Simulation summary

According to modified Tersoff (force field), Si in C2/m (+0.8% biaxial strain in the (001) plane) has an energy difference ΔE with respect to the unstrained lattice of 1.363 meV per atom and an average in-plane stress (tensile positive) of 1.303 GPa.

According to PET-OMat-S (machine-learned potential), intermetallic IrCu in #187 (+2.25% (0001) biaxial strain, out-of-plane dimension fixed) has an energy difference ΔE with respect to the unstrained lattice of 22.70 meV per atom and an average in-plane stress (tensile positive) of 11.46 GPa.